Computed values

Ge2TeSe (Pm) was studied in PW91 (remark: doubtful: it includes the strain energy of another functional's geometry), where its energy of mixing ΔE_mix (reference states: GeTe and GeSe, both in space group R3m) equals 16.67 meV/atom.